Calculated properties

ωB97X-D3(BJ) gives the gas-phase silylation TS for VOCl3 + SiH2Cl2 → VO(SiHCl2)Cl2 + HCl (on the S = 0 spin surface) an abs(ν_imag) of 427 cm-1, a vanadium–hydrogen interatomic distance for the additional bond joining the reactants of 1.94 angstrom, a V–H Mayer BO (additional inter-reactant bond) of 0.18, a chlorine–silicon interatomic distance for the additional bond joining the reactants of 2.77 angstrom, a Cl–Si Mayer BO (additional inter-reactant bond) of 0.19 and a Σq_Hirshfeld (atoms of reactant 1) of -0.07 e.
ωB97X-D3(BJ) predicts that the transition state of the gas-phase ligand exchange SiH(N(CH3)2)3 + SiH2Cl2 → SiHCl(N(CH3)2)2 + SiH2ClN(CH3)2 (on the S = 0 spin surface) has an abs(ν_imag) of 61 cm-1 and a Σq_Hirshfeld (atoms of reactant 1) of 0.08 e.
B3LYP-D4/C-PCM gives the first transition state, in water, for H2O2 cleaving the Y-O bond of YCl2(H2O)-OY(OH)2(H2O) (cluster representation of Y2O3) without breaking its own O-O bond (3 further explicit waters, etchant at 1 mol/L, a path on which the metal first binds the new group; at this point: Y-O forms) a magnitude of the unstable-mode frequency of 114 cm-1, an yttrium–oxygen separation along the forming bond of 2.781 angstrom and an attack angle relative to the bond to the leaving group of 69 deg.
ωB97X-D3(BJ) gives the transition state of the gas-phase protolysis Ta(N(CH3)2)5 + CH3OH → Ta(N(CH3)2)4(CH3O) + HN(CH3)2 (on the S = 0 spin surface) an abs(ν_imag) of 632 cm-1 and a Σq_Hirshfeld (atoms of reactant 1) of -0.02 e.
ωB97X-D3(BJ) gives the gas-phase TS for protolytic formation of BCl2NHC(CH3)3 from BCl3 and (CH3)3CNH2 with release of HCl (on the S = 0 spin surface) an abs(ν_imag) of 578 cm-1 and a Σq_Hirshfeld (atoms of reactant 1) of -0.32 e.
ωB97X-D3(BJ) gives the gas-phase TS for protolytic formation of B(CH3)2(NHNH2) from B(CH3)3 and N2H4 with release of CH4 (on the S = 0 spin surface) an abs(ν_imag) of 1470 cm-1, a boron–hydrogen interatomic distance for the additional bond joining the reactants of 1.43 angstrom, a B–H Mayer BO (additional inter-reactant bond) of 0.19 and a Σq_Hirshfeld (atoms of reactant 1) of -0.11 e.
ωB97X-D3(BJ) gives the transition state for gas-phase oxidative addition of H2S to RhCl3 to give RhH(SH)Cl3 (on the S = 0 spin surface) an abs(ν_imag) of 114 cm-1, a chlorine–sulfur interatomic distance (shorter additional reactant–reactant bond) of 3.83 angstrom, a Cl–S Mayer bond order (shorter extra bond linking the reactants) of 0.14, a r(Cl-S) for the longer additional inter-reactant bond of 4.07 angstrom, a Mayer bond order of the longer additional Cl-S bond between the two reactants of 0.15 and a Σq_Hirshfeld (atoms of reactant 1) of -0.15 e.
ωB97X-D3(BJ) predicts that the transition state of the gas-phase protolysis TaH(NH2)2Cp2 + NH3 → Ta(NH2)3Cp2 + H2 (on the S = 0 spin surface) has an abs(ν_imag) of 1150 cm-1, a tantalum–hydrogen interatomic distance for the additional bond joining the reactants of 2.04 angstrom, a Ta–H Mayer BO (additional inter-reactant bond) of 0.21 and a Σq_Hirshfeld (atoms of reactant 1) of 0.03 e.
ωB97X-D3(BJ) gives the gas-phase addition TS for WOF4 + HBr → W(OH)BrF4 (on the S = 0 spin surface) an abs(ν_imag) of 1046 cm-1 and a Σq_Hirshfeld (atoms of reactant 1) of -0.09 e.
ωB97X-D3(BJ) gives the transition state of the gas-phase abstraction Co(Me-amd)2 + H → Co(CH3NC(CH3)NCH2)(Me-amd) + H2 (triplet path; Me-amd: N,N'-dimethylacetamidinate) (remark: spin-contaminated) an abs(ν_imag) of 835 cm-1, a cobalt–hydrogen interatomic distance for the additional bond joining the reactants of 1.60 angstrom, a Co–H Mayer BO (additional inter-reactant bond) of 0.58, a Σq_Hirshfeld (atoms of reactant 1) of 0.02 e and a net spin population on the first reactant fragment of 2.10.
ωB97X-D3(BJ) predicts that the transition state of the gas-phase ligand exchange SiHCl3 + GeH4 → SiH2Cl2 + GeH3Cl (singlet path) has an abs(ν_imag) of 283 cm-1, a silicon–germanium interatomic distance for the additional bond joining the reactants of 3.02 angstrom, a Si–Ge Mayer BO (additional inter-reactant bond) of 0.17 and a Σq_Hirshfeld (atoms of reactant 1) of -0.21 e.
ωB97X-D3(BJ) gives the gas-phase TS for protolytic formation of TaBr2I3 from TaBr3I2 and HI with release of HBr (on the S = 0 spin surface) an abs(ν_imag) of 526 cm-1 and a Σq_Hirshfeld (atoms of reactant 1) of -0.04 e.
B3LYP-D4/C-PCM gives the transition state in the aqueous cleavage of the Hf-N bond of Hf(NH2)3-NHHf(NH2)3 (a cluster model of a nitrogen-rich nitride of Hf) by OH⁻ (3 further explicit waters, etchant at 1 mol/L, hydrolysis; at this point: Hf-N breaks) a magnitude of the unstable-mode frequency of 47 cm-1.
ωB97X-D3(BJ) gives the transition state of the gas-phase protolysis RuOF4 + CH3OH → RuO(CH3O)F3 + HF (singlet path) an abs(ν_imag) of 778 cm-1 and a Σq_Hirshfeld (atoms of reactant 1) of -0.12 e.
ωB97X-D3(BJ) gives the transition structure for formation of TaClI4 and BCl2I via gas-phase ligand exchange of TaI5 with BCl3 (singlet channel, step 1 out of 2) an abs(ν_imag) of 93 cm-1 and a Σq_Hirshfeld (atoms of reactant 1) of 0.02 e.
B3LYP-D4/C-PCM predicts that the third activated complex of the reaction in which H3PO4 splits the tantalum–oxygen bond of TaO(OH)2-OTaO(OH)2 (a cluster mimicking Ta2O5) in aqueous solution (3 further explicit waters, etchant at 1 mol/L, a path on which the metal first binds the new group; at this point: Ta-O breaks) has a magnitude of the unstable-mode frequency of 96 cm-1.
ωB97X-D3(BJ) predicts that the transition state of the gas-phase protolysis NbH3Cp2 + CH3OH → NbH3(CH3O)Cp + CpH (singlet path) has an abs(ν_imag) of 1072 cm-1 and a Σq_Hirshfeld (atoms of reactant 1) of -0.01 e.
ωB97X-D3(BJ) gives the transition state of the gas-phase ligand exchange Ta((CH3)3CN)(N(CH3)2)3 + SiH2Cl2 → Ta((CH3)3CN)(N(CH3)2)2Cl + SiH2ClN(CH3)2 (singlet channel, step 2 out of 2) an abs(ν_imag) of 152 cm-1 and a Σq_Hirshfeld (atoms of reactant 1) of 0.19 e.
ωB97X-D3(BJ) gives the transition state of the gas-phase ligand exchange Ta(N(CH3)2)5 + SiH2Cl2 → Ta(N(CH3)2)4Cl + SiH2ClN(CH3)2 (singlet channel, step 2 out of 2) an abs(ν_imag) of 83 cm-1 and a Σq_Hirshfeld (atoms of reactant 1) of 0.18 e.
ωB97X-D3(BJ) predicts that the transition state of the gas-phase silylation Ni(CH2CHCH2)Cp + Si2Cl6 → Ni(SiCl3)Cp + SiCl3CH2CHCH2 (singlet channel, step 1 out of 2) has an abs(ν_imag) of 109 cm-1, a nickel–silicon interatomic distance for the additional bond joining the reactants of 2.71 angstrom, a Ni–Si Mayer BO (additional inter-reactant bond) of 0.32 and a Σq_Hirshfeld (atoms of reactant 1) of 0.29 e.
ωB97X-D3(BJ) gives the transition structure for formation of W(C2H5)(CH3)5 and Zn(C2H5)(CH3) via gas-phase ligand exchange of W(CH3)6 with Zn(C2H5)2 (singlet channel, step 1 out of 2) an abs(ν_imag) of 120 cm-1 and a Σq_Hirshfeld (atoms of reactant 1) of 0.04 e.
ωB97X-D3(BJ) predicts that the transition state for gas-phase oxidative addition of H2S to PtCl2(CO)2 to give PtH(SH)Cl2(CO)2 (on the S = 0 spin surface) has an abs(ν_imag) of 823 cm-1 and a Σq_Hirshfeld (atoms of reactant 1) of -0.04 e.
ωB97X-D3(BJ) gives the transition state of the gas-phase oxidative addition Pt(acac)2 + CH3CH2I → Pt(C2H5)(acac)2I (singlet path; acac: acetylacetonate) an abs(ν_imag) of 278 cm-1 and a Σq_Hirshfeld (atoms of reactant 1) of -0.12 e.
B3LYP-D4/C-PCM gives the transition state in the aqueous cleavage of the Al-N bond of Al(OH)2(H2O)-NHAl(OH)2(H2O) (a cluster model of AlN) by water (3 further explicit waters, in pure water, hydrolysis; at this point: Al-N breaks) a magnitude of the unstable-mode frequency of 119 cm-1.